formula; system; method; ⟨d⟩ of the stretching bonds [Å]
hydroxylated α-cristobalite SiO2(101) (single silanols, 4.9 OH/nm²); band of the O-H stretch of OH bonded to Si (one mode per cell) at the reacting site before the step O-MoOCl3* + H2O → O-MoOCl2(OH)* + HCl (earlier: MoOCl4 binds at O-H and loses Cl as HCl), 1.6 nm² surface cell; DFT-PBEsol; 0.973